Simulation summary

crystal, case, functional, remark, result
Si dangling bond (backed by two Si and one O) with added S near the interface of SiO2 on Si0.75Ge0.25(001) strained to Si, "in the Si0.75Ge0.25, 0.8 Å away from interface 2", r2SCAN meta-GGA, one site in one model; a lower structure may be missing; the passivant also bonds to other atoms; the same calculation in HSE06 missed its lab check, Fermi level position above the Si0.75Ge0.25 VBM where the stable charge state changes between +1 and -1 0.17 eV
hydroxylated (101) face of α-cristobalite SiO2 with 4.9 OH nm⁻² present as single silanols, "band of the umbrella of CH3 bonded to N (one mode per cell) at the reacting site before the step O-Hf(C5H5)(NMe2)(OH)* + H2O → O-Hf(C5H5)(OH)2* + HNMe2 (earlier: HfCp(NMe2)3 binds at O-H and loses NMe2 as HNMe2, then H2O replaces the grafted group's NMe2 with OH, releasing HNMe2), supercell cross-section 1.6 nm²", GGA-PBEsol, "not checked against measurements; rough, from few k-points", in-plane IR intensity per cell (x + y) 0.0 km/mol